{"compound": "MgZr4InC2", "space_group": "P-6m2", "system": "neutral In vacancy, 32-atom cell", "method": "r²SCAN", "DOS near E_F (about ±0.4 eV) [states/eV per atom]": 0.559}
{"compound": "rhombohedral LaNiCuGa", "space_group": "R3m", "system": "(11-20) surface, 6.3 Å thick film", "method": "HSE12s", "electron work function [eV]": 3.34}